Simulation summary

DD-r2SCAN predicts that the (C_{i} + Cl_{C}) complex in 4H-SiC (hexagonal C site, spin moment 0 μB in charge state +1 and 1 μB in charge state 0, metastable in charge state +1) (remark: it has rearranged away from the named sites; such values missed their lab check) has a free-to-bound emission linewidth at 0 K (electron capture in charge state +1) of 0.43 eV and an emission FWHM at 0 K for hole capture in charge state 0 of 0.44 eV.
HSE06 gives Tc on Si's site in diamond cubic Si (space group Fd-3m) (net spin 2 μB at charge +1 and 1 μB at charge 0) (remark: such values missed their lab check) a free-to-bound emission linewidth at 0 K (electron capture in charge state +1) of 0.13 eV.
r²SCAN predicts that the point defect W_{i} in monoclinic HfO2 (space group P21/c) (net magnetization 0 μB (q = +6), 1 μB (q = +5)) (remark: an unsure charge correction; such values missed their lab check) has a free-to-bound emission linewidth at 0 K (electron capture in charge state +6) of 0.49 eV.
HSE06 gives the point defect Au_{Al} in wurtzite AlN (space group P63mc) (net magnetization 2 μB (q = 0), 1 μB (q = -1)) (remark: such values missed their lab check) a free-to-bound emission linewidth at 0 K (electron capture in charge state 0) of 0.43 eV and an emission FWHM at 0 K for hole capture in charge state -1 of 0.41 eV.